Calculated properties

With HSE06, we obtain for a Re atom occupying a Ti lattice site in antiferrodistortive strontium titanate (charge +2, spin 1/2, about C1 symmetry) (remark: some of the distortion may be the host's own) a net unpaired spin on all oxygen atoms combined of 0.29 electrons, a net unpaired spin on all rhenium atoms combined of 0.66 electrons, a net unpaired spin on all strontium atoms combined of 0.01 electrons and a net unpaired spin on all titanium atoms combined of 0.05 electrons.